Computed values

- 4H-silicon carbide, vanadium atom occupying a C lattice site, 4H polytype, quasi-cubic (k) C site, charge +3, V relaxed off the site, like an interstitial beside a vacancy, no free-carrier scattering, 1e20 defects/cm³: r2SCAN + T-matrix and Boltzmann transport (remark: this method missed its lab check on dopants that give free carriers; the defect's scattering is probably a little low) 300 K lattice thermal conductivity k$_{⊥c}$ 151 W/m·K, c-axis lattice thermal conductivity κ$_L$ at 300 K 142 W/m·K